[r2SCAN meta-GGA] La₄AuZn₃ (P4/mmm, No. 123): Au-site V_zz = -6.13 ×10²¹ V/m², quadrupole asymmetry parameter for gold = 0.00, magnitude of C_Q(Au) = 81.0 MHz, highest pure quadrupole resonance frequency of gold = 40.5 MHz